First-principles data

compound, space group, system, functional, remark, result
GaN, -, "Nb_Ga center, charge 0, spin 1, about C3v symmetry, nucleus: Ga with 4 N at 1.93 to 1.95 Å, 3.24 Å from the atom with the most spin, mean of 6 alike", PBEsol on HSE06 geometries, the isotropic part lacks core polarization, ⁶⁹Ga isotropic hyperfine coupling 64.4 MHz; axial hyperfine coupling constant b of ⁶⁹Ga (with A∥ = a + 2b) 1.67 MHz
monoclinic HfO2, P21/c, "Si on Hf's site next to Zr on Hf's site, charge -1, spin 1/2, about C1 symmetry, nucleus: Hf with 7 O at 2.03 to 2.24 Å, 3.46 Å from the atom with the most spin", PBEsol on HSE06 geometries, -, Voronoi atomic spin population ρ 0.011 electrons
Ru2Al3, I4/mmm, "vacancy-mediated La diffusion, on Ru's site, paired with a vacancy of Ru", r²SCAN, not checked against measurements, impurity–vacancy binding energy (positive if attractive) 1.76 eV
HCN(ads) → CH(ads) + N(ads) on the Pt(111) surface, -, -, rev-vdW-DF2, not checked against measurements, "reaction energy relative to isolated adsorbed species, without coadsorbate interactions -0.51 eV"